We ran RPA@r2SCAN on PtVGeSi (space group P4mm) and found that its energy of formation is -0.27 eV/atom.
When Ag8Tl (space group I4/mmm) is calculated with DFT-HSE06 (remark: doubtful: the k-mesh, or the interpolation on it, may be too coarse), the density of states within about 0.2 eV of the Fermi level is 0.234 states/eV per atom.
We ran DFT-HSE06 on UAs2 (space group Pnma) (under biaxial strain of +3.6% in the (100) plane) and found that its calculated band gap is 0.00 eV. Experimentally, unstrained UAs2 (P4/nmm) has a band gap of 0 eV (a metal, no gap).
We ran PBEsol+DMFT on VGe2 (space group P6_222) and found that its largest lasting moment of a d shell in the paramagnet is 0.312 μB, its largest instantaneous moment of a d shell is 1.909 μB and its mass enhancement of the quasiparticles is 1.300.
We ran DFT-r2SCAN on LiNaPb2Cl6 (space group R3) (R3 configuration, 100% heteroatomic pairs) and found that its volume is 26.4 Å³/atom.
We ran PET-OMat-S (machine-learned potential) on FeRu4CoAl6 (space group Amm2) (remark: not the ground state) and found that its energy of formation is -0.58 eV/atom.
We ran DFT-HSE06 on Sr2MgGa3 (space group Cm) and found that its volume is 25.6 Å³/atom.
We ran PET-MAD-S 1.6 (machine-learned potential) on BaTi2O5 (space group Pnma) (uniaxial [010] strain of +1.6%) and found that its energy relative to the unstrained cell is 1.594 meV/atom and its uniaxial stress, positive in tension is 2.320 GPa.
When C8H8OSe2 (space group P-1) (0.5 GPa) is calculated with rVV10 (remark: doubtful: the cell isn't fully relaxed), the volume is 10.5 Å³/atom.
When KAgTlAlS4 (space group I-4) is calculated with mBJ, the mean electron mass is 0.56 m_e.
When In3BN2P2 (space group P3m1) (biaxially strained by -3.6% in the (0001) plane, cell otherwise fixed) is calculated with MS1, the density of states within about 0.2 eV of the Fermi level is 0.108 states/eV per atom, the energy relative to the unstrained cell is 34.64 meV/atom and the mean in-plane stress, positive in tension is -9.219 GPa.
When Ni3AuIn2 (space group P6/mmm) is calculated with DFT-r2SCAN, the density of states within about 0.2 eV of the Fermi level is 0.772 states/eV per atom.
We ran r2SCAN+D3(BJ) on C2N4O4S3 (space group C2/c) (at 3 GPa) (remark: without LO-TO splitting) and found that its top optical phonon is 1565 cm-1.
When Nb (space group Im-3m) (+1.6% biaxial strain in the (110) plane) is calculated with HISS+SOC, the density of states within about 0.2 eV of the Fermi level is 1.231 states/eV per atom, the mean Fermi velocity is 6.528 10⁵ m/s, the energy relative to the unstrained cell is 4.044 meV/atom and the mean in-plane stress, positive in tension is 0.294 GPa.
When Ti2CrCoPt2Al2 (space group P4mm) is calculated with DFT-r2SCAN (remark: doubtful), the density of states within about 0.4 eV of the Fermi level is 0.433 states/eV per atom, the spin polarisation near the Fermi level is 48.97 % and the largest spin moment on one atom is 1.466 μB.
We ran DFT (LDA) on Ba4NiP (space group P2/m) and found that its calculated band gap is 0.00 eV.